Calculated properties

With HSE06 ΔSCF on r²SCAN+rVV10 geometries, we obtain for a C atom (in C9H24HfN3; bonded to 3 H and N; C-N 1.46 Å; one of 2 alike) of the adsorbed product of the step N-H* + Hf(NEtMe)4 → N-Hf(NEtMe)3* + HNEtMe on β-Si3N4(0001) with 6.0 NH2 and 6.0 NH per nm² (coverage 0.67 per nm²) (remark: not checked against measurements; the product may have lower forms) a core-level C 1s binding-energy shift (relative to C bonded to 3 H and N in gaseous Hf(NEtMe)4, a mean over 4 such atoms) of -1.65 eV.

Calculations on gaseous InH2(tBu) (name: (tert-butyl)dihydridoindium) with binary-encounter-Bethe (BEB) theory on G0W0 levels//ωB97X-D3(BJ) (remark: this method missed its lab check) yield a peak total electron-impact ionization cross section of 17.4 Å².

Calculations on the vacancy-H pair (V_As–H_i) in zinc-blende BAs (charge +1, C3v symmetry, further mode above the host's phonon bands: the 2nd highest of 2, largest on a B with 3 As as neighbours) with r2SCAN meta-GGA yield a harmonic wavenumber of 751 cm-1.

With transition-state theory on HSE06-D3(BJ)//r²SCAN+rVV10, we obtain for the etch step (*N)(*O)2SiF + H2O(g) → (*N)(*O)SiF(OH) + *OH (H2O breaking the Si-O back bond) on amorphous Si2N2O with 1.7 NH2, 3.4 OH and 3.4 NH per nm² (at the Si that starts bonded to F at 1.59, O at 1.62, O at 1.62 and N at 1.70 Å, whose 1.62 Å bond breaks, 1.18 nm² cell) (remark: r2SCAN+rVV10 missed its lab check on barriers; its edge-sharing tetrahedra may be unusually reactive; one patch of a glass that a learned potential made; one site of one small amorphous model; the surface is metastable, as it has a lower form) a log10 of the rate of crossing the barrier in s⁻¹ (from the gas at 1 Torr, per free site, 250 °C) of -5.8, a log10 of the rate of crossing the barrier in s⁻¹ (from the gas at 1 Torr, per free site, 600 °C) of -2.5, a log10 of the rate constant of crossing the barrier in s⁻¹ (from the adsorbed state, 25 °C) of -13.4, a log10 of the rate constant of crossing the barrier in s⁻¹ (from the adsorbed state, 250 °C) of -2.2 and a log10 of the rate constant of crossing the barrier in s⁻¹ (from the adsorbed state, 600 °C) of 3.8.